Computed values

We ran TPSS on Ir2MoO8W [No. 2] (remark: doubtful: it includes the strain energy of another functional's geometry) and found that its energy of mixing from WIrO4 and MoIrO4 in the P21/c structure is -11.04 meV/atom.